[LAK on r2SCAN geometries] bulk SnO2 (P42/mnm) in which I substitutes for 2.08 mol% of the O (dopant density 1.1×10²¹ cm⁻³), dopants neutral and periodically arranged, cell fixed at undoped r2SCAN, Wyckoff site symmetry m, no SOC (remark: the same calculation in HSE06 missed its lab check; another form is close in energy, and other methods may prefer it): theoretical carrier-induced bandgap shift at matched electron density (undoped host, uniform neutralising background) = -0.002 eV, shift of the absorption edge to higher energy in the dopant-free host with the same number of extra electrons in jellium = 1.446 eV, m*_opt (undoped host + jellium, same electron concentration) = 0.407 m_0, unscreened plasma energy Ep of the undoped host with an equal conduction-electron density on a uniform positive background = 1.97 eV
[RPBE//r2SCAN+rVV10] β-Si3N4 (0001) surface with NH2 and NH densities of 6.0 and 6.0 nm⁻², respectively, reaction N-SiHCl2* + NH2 → N-SiHCl(NH2)* + Cl (ligand's substitution by a radical; following N-H* + SiHCl3 → N-SiHCl2* + HCl; the grafted Si is bonded to one NH of the surface), in-plane supercell area 1.50 nm² (remark: not checked against measurements; a barrierless path may exist; a higher saddle may lie on the way; a lower path may exist; an electron probably moves on adsorption; the surface has already gained unpaired spins): ΔE‡ (from the adsorbed state) = 0.99 eV
[rev-vdW-DF2] amorphous InGaZnO4 with 6.9 OH per nm², band of the symmetric Si-Cl stretch of Cl bonded to Si (mixed with the Si-Si stretch of Si bonded to three Cl and Si; the highest in wavenumber of 3 such; one mode per cell) at the reacting site after the step O-H* + Si2Cl6 → O-Si(SiCl3)Cl2* + HCl (SiCl3 = trichlorosilyl), 1.2 nm² cell (remark: one small patch, and a learned potential made the glass; the product may have lower forms): d_avg of the bonds involved in the stretching mode = 2.067 angstrom
[HSE06 ΔSCF on r2SCAN geometries] 4H-SiC in P63mc, Cu on Si's site, 4H polytype, charge -3, on the Si site with 4 C at 1.89 to 1.90 Å, atom: C with 3 Si at 1.80 Å and 1 Cu at 2.04 Å, 2.0 Å from the defect (remark: such values missed their lab check): C 1s core-level shift relative to the same site in the perfect crystal = -2.49 eV, ΔEB(C 1s) relative to the perfect-crystal C site average = -2.46 eV